PET-MAD-S 1.6 (machine-learned potential) run on KIF6 in R-3m, No. 166 (remark: without LO-TO splitting) finished: maximum zone-center phonon frequency (no LO-TO splitting) = 586 cm⁻¹